Simulation summary

We ran r2SCAN on r2SCAN+rVV10 geometries on a C atom (in C2H6In; bonded to 3 H and In; one of 2 alike) of reacted InMe3 (split into C2H6In (on O) and CH3 (on Si)) on dehydrated amorphous SiO$_{2}$ surface exposing strained silicon atoms and bearing 1.4 free OH groups per square nanometer (adsorbed at an areal density of 0.69/nm²) (remark: one small patch, and a learned potential made the glass; the surface is metastable, as it has a lower form; other products may be lower) and found that its Bader charge on C in the ground state is -0.43 e, its atoms-in-molecules (AIM) charge on C with the core vacancy present and its charge counted is -1.22 e, its adsorbate Bader electron gain in the core-hole state (overstates charge transfer) is 0.11 and its range (max − min) of C 1s shifts over like atoms in the initial-state approximation is 0.18 eV.